Calculated properties

## amorphous In-Ga-Zn oxide (In:Ga:Zn = 5:1:3), O atom (bonded to 3 In and 1 Ga; 3.03 Å from the defect) at interstitial H (charge +1; as a hydroxyl; nearest metals In at 2.6 Å, In at 2.6 Å, In at 2.7 Å, In at 2.7 Å and In at 2.8 Å)
LAK on r2SCAN geometries results
remark: such values missed their lab check; a learned potential made the glass; the sign means little, as η is near 1
¹⁷O quadrupole coupling constant (C_Q): -1.83 MHz

## amorphous indium gallium zinc oxide with an atomic ratio of In:Ga:Zn = 3:2:1, O atom (bonded to 1 In, 1 Ga and 1 Zn at 1.83 to 2.15 Å) (the lower in coupling of 2 such), defect-free, quenched sample 7
LAK on r2SCAN geometries results
remark: such values missed their lab check; a learned potential made the glass
¹⁷O quadrupole coupling constant (C_Q): 4.22 MHz

## amorphous In-Zn oxide (In:Zn = 1:2), O atom (of a hydroxyl; neighbours Zn at 1.89 Å (which has 4 O), Zn at 1.94 Å (4 O), Zn at 2.05 Å (4 O); H at 1.060 Å; 1.06 Å from the defect) at interstitial H (charge +1; as a hydroxyl; nearest metals Zn at 2.4 Å, Zn at 2.4 Å, Zn at 2.5 Å, Zn at 2.6 Å and In at 2.6 Å)
HSE06 on r2SCAN geometries results
remark: such values missed their lab check; a learned potential made the glass
¹⁷O quadrupole coupling constant (C_Q): -2.46 MHz
quadrupole asymmetry parameter η: 0.26

## amorphous In-Ga-Zn oxide (In:Ga:Zn = 1:2:1), O atom (bonded to 3 Ga at 1.83 to 1.91 Å), defect-free, quenched sample 7
LAK on r2SCAN geometries results
remark: such values missed their lab check; a learned potential made the glass
¹⁷O quadrupole coupling constant (C_Q): 5.38 MHz